Simulation summary

- tetragonal intermetallic FePdAl2 (space group #123), (1 1 0) surface plane, 4.1 Å thick film: PBEsol+DMFT largest long-lived d-shell local moment in the paramagnetic state 1.874 μ_B, highest instantaneous on-site magnetic moment of the d electrons 2.292 μ_B
- tetragonal intermetallic CoPt3 (space group #139), (1 0 0) surface plane, 5.7 Å thick film: PBEsol+DMFT largest long-lived d-shell local moment in the paramagnetic state 1.906 μ_B, highest instantaneous on-site magnetic moment of the d electrons 2.045 μ_B
- hexagonal intermetallic Ru7Co (space group #187), Fe atom occupying a Ru lattice site (site 4 of 4), 3.57% Fe substitution: PBEsol+DMFT largest long-lived d-shell local moment in the paramagnetic state 0.876 μ_B, highest instantaneous on-site magnetic moment of the d electrons 2.082 μ_B
- hexagonal molybdenum mononitride (space group #194): PBEsol+DMFT largest long-lived d-shell local moment in the paramagnetic state 0.095 μ_B, highest instantaneous on-site magnetic moment of the d electrons 1.669 μ_B
- Mo2CoNi4Cu (space group P4/mmm): PBEsol+DMFT largest long-lived d-shell local moment in the paramagnetic state 0.856 μ_B, highest instantaneous on-site magnetic moment of the d electrons 1.968 μ_B, ratio of the quasiparticle effective mass to the band mass 1.507
- VCrIrSi (space group F-43m): PBEsol+DMFT largest long-lived d-shell local moment in the paramagnetic state 0.169 μ_B, highest instantaneous on-site magnetic moment of the d electrons 1.837 μ_B
- La2Ru3Fe (space group R-3m), Ba substituting for La, 1 in 8: PBEsol+DMFT largest long-lived d-shell local moment in the paramagnetic state 2.263 μ_B, highest instantaneous on-site magnetic moment of the d electrons 2.602 μ_B
- ε-Fe5Al8, Sb atom occupying an Al lattice site (12-fold site), substitution level 1/16: PBEsol+DMFT largest long-lived d-shell local moment in the paramagnetic state 1.125 μ_B, highest instantaneous on-site magnetic moment of the d electrons 1.974 μ_B
- rhombohedral intermetallic Ti2Co3Ni (space group #166), Hf atom occupying a Ti lattice site, substitution level 1/8: PBEsol+DMFT largest long-lived d-shell local moment in the paramagnetic state 0.364 μ_B, highest instantaneous on-site magnetic moment of the d electrons 1.643 μ_B
- rhombohedral nickel carbide (space group #167): PBEsol+DMFT largest long-lived d-shell local moment in the paramagnetic state 0.068 μ_B, highest instantaneous on-site magnetic moment of the d electrons 1.051 μ_B
- tetragonal Ba2Mn3As2O2 (space group #139), (1 0 0) surface plane, 3.9 Å thick film: PBEsol+DMFT (remark: not the ground state) largest long-lived d-shell local moment in the paramagnetic state 4.594 μ_B, highest instantaneous on-site magnetic moment of the d electrons 4.633 μ_B
- orthorhombic AgCu2PS4 (space group #31), Mn atom occupying a Cu lattice site, substitution level 1/8: PBEsol+DMFT largest long-lived d-shell local moment in the paramagnetic state 4.634 μ_B, highest instantaneous on-site magnetic moment of the d electrons 4.677 μ_B
- cubic intermetallic Ta3V (space group #225), (1 1 0) surface plane, 9.1 Å thick film: PBEsol+DMFT largest long-lived d-shell local moment in the paramagnetic state 0.741 μ_B, highest instantaneous on-site magnetic moment of the d electrons 2.061 μ_B, ratio of the quasiparticle effective mass to the band mass 1.205
- tetragonal intermetallic NbPt3Al2 (space group #123): PBEsol+DMFT largest long-lived d-shell local moment in the paramagnetic state 0.102 μ_B, highest instantaneous on-site magnetic moment of the d electrons 1.737 μ_B, ratio of the quasiparticle effective mass to the band mass 1.054
- hexagonal platinum nickel germanide PtNi6Ge (space group #187): PBEsol+DMFT largest long-lived d-shell local moment in the paramagnetic state 0.217 μ_B, highest instantaneous on-site magnetic moment of the d electrons 1.030 μ_B
- tetragonal intermetallic VAu8 (space group #139), (1 1 0) surface plane, 18.5 Å thick film: PBEsol+DMFT (remark: not the ground state) largest long-lived d-shell local moment in the paramagnetic state 3.177 μ_B, highest instantaneous on-site magnetic moment of the d electrons 3.369 μ_B
- monoclinic hafnium trisulfide (space group #11), Ru atom occupying a S lattice site (site 2 of 3), 16.7% Ru substitution: PBEsol+DMFT (remark: doubtful: the cells may differ in a second way, such as a distortion that only some of them made, so their differences needn't come from the stated change) largest long-lived d-shell local moment in the paramagnetic state 0.822 μ_B, highest instantaneous on-site magnetic moment of the d electrons 1.624 μ_B
- tetragonal intermetallic CoNi2AgAl4 (space group #123): PBEsol+DMFT largest long-lived d-shell local moment in the paramagnetic state 0.332 μ_B, highest instantaneous on-site magnetic moment of the d electrons 1.314 μ_B
- barium palladium arsenide BaPdAs, (11-20)-oriented slab, approx. thickness 9 Å, Ni instead of the outermost Pd: PBEsol+DMFT largest long-lived d-shell local moment in the paramagnetic state 0.614 μ_B, highest instantaneous on-site magnetic moment of the d electrons 1.013 μ_B, ratio of the quasiparticle effective mass to the band mass 1.761
- orthorhombic potassium metatitanate (space group #63), Cs atom occupying a K lattice site, substitution level 1/12: PBEsol+DMFT largest long-lived d-shell local moment in the paramagnetic state 0.036 μ_B, highest instantaneous on-site magnetic moment of the d electrons 1.211 μ_B
- orthorhombic scandium sesquisulfide (space group #70), Ni atom occupying a Sc lattice site (site 2 of 2), substitution level 1/16: PBEsol+DMFT largest long-lived d-shell local moment in the paramagnetic state 0.993 μ_B, highest instantaneous on-site magnetic moment of the d electrons 1.380 μ_B
- 2H-NbS2 (space group P63/mmc): PBEsol+DMFT largest long-lived d-shell local moment in the paramagnetic state 0.232 μ_B, highest instantaneous on-site magnetic moment of the d electrons 1.692 μ_B
- tetragonal magnesium chromium nickel oxide Mg6CrNiO8 (space group #123), neutral Mg monovacancy (site 1 of 3), calculated in a cell of 32 atoms: PBEsol+DMFT largest long-lived d-shell local moment in the paramagnetic state 2.955 μ_B, highest instantaneous on-site magnetic moment of the d electrons 3.078 μ_B
- trigonal zirconium titanium vanadium sulfide Zr2TiVS8 (space group #164), Se atom occupying a S lattice site (site 1 of 4), substitution level 1/24: PBEsol+DMFT largest long-lived d-shell local moment in the paramagnetic state 0.986 μ_B, highest instantaneous on-site magnetic moment of the d electrons 1.924 μ_B
- Ir2CoZn, (110) film, about 8 Å thick, with Ru for the outermost Co: PBEsol+DMFT largest long-lived d-shell local moment in the paramagnetic state 0.604 μ_B, highest instantaneous on-site magnetic moment of the d electrons 1.570 μ_B, ratio of the quasiparticle effective mass to the band mass 1.338
- rhombohedral barium lanthanum ruthenium oxide BaLa2RuO6 (space group #148), Lu atom occupying a La lattice site, substitution level 1/8: PBEsol+DMFT largest long-lived d-shell local moment in the paramagnetic state 1.727 μ_B, highest instantaneous on-site magnetic moment of the d electrons 2.093 μ_B
- Zr4MoIr3 (space group I4/mmm), Fe substituting for Ir (site 2 of 2), 1 in 12: PBEsol+DMFT largest long-lived d-shell local moment in the paramagnetic state 0.827 μ_B, highest instantaneous on-site magnetic moment of the d electrons 1.900 μ_B
- TaV2Ge6 (space group C222): PBEsol+DMFT largest long-lived d-shell local moment in the paramagnetic state 0.309 μ_B, highest instantaneous on-site magnetic moment of the d electrons 1.917 μ_B, ratio of the quasiparticle effective mass to the band mass 1.233
- SrLaNiO4 (space group I4mm), (100) surface, 3.8 Å film: PBEsol+DMFT largest long-lived d-shell local moment in the paramagnetic state 0.943 μ_B, highest instantaneous on-site magnetic moment of the d electrons 1.389 μ_B, ratio of the quasiparticle effective mass to the band mass 3.125
- orthorhombic intermetallic Fe5Pt2PdNi2 (space group #47): PBEsol+DMFT largest long-lived d-shell local moment in the paramagnetic state 2.565 μ_B, highest instantaneous on-site magnetic moment of the d electrons 2.788 μ_B
- zinc-blende HgSe (space group F-43m), Ni substituting for Hg, 1 in 16: PBEsol+DMFT largest long-lived d-shell local moment in the paramagnetic state 0.700 μ_B, highest instantaneous on-site magnetic moment of the d electrons 1.047 μ_B
- NiB (space group Cmcm), F substituting for B, 1 in 12: PBEsol+DMFT largest long-lived d-shell local moment in the paramagnetic state 0.062 μ_B, highest instantaneous on-site magnetic moment of the d electrons 1.069 μ_B